Sr<sub>2</sub>SnSe<sub>5</sub> (space group P2<sub>1</sub>2<sub>1</sub>2)
functional: HSE06
theoretical bandgap: 1.75 eV

NaWO<sub>3</sub> (space group P4/mbm)
functional: r²SCAN
theoretical bandgap: 0.00 eV

zinc tetrafluoroberyllate (ZnBeF<sub>4</sub>) (space group Cmcm)
functional: HSE06
theoretical bandgap: 7.62 eV

CALYO (CaYAlO<sub>4</sub>) (space group Cmcm)
functional: G0W0 with spin-orbit coupling
theoretical bandgap: 5.94 eV